Simulation summary

Task: estimate the r2SCAN+rVV10 result for the band of the antisymmetric C-H stretch of CH3 bonded to Al (4 modes per cell) at the reacting site after the step Hf-O-H* + AlMe3 → Hf-O-AlMe2* + CH4 (earlier: HfCl4 binds at O-H and loses Cl as HCl, then H2O replaces the grafted group's Cl with OH, releasing HCl (three times)) on low-cristobalite SiO2(101) (single-silanol coverage: 4.9 nm⁻²) (1.6 nm² cell) (remark: such values missed their lab check in r2SCAN+rVV10; the product may have lower forms).
Answer: lowest harmonic frequency in the band 3064 cm⁻¹ and max. harmonic freq. in the band 3076 cm⁻¹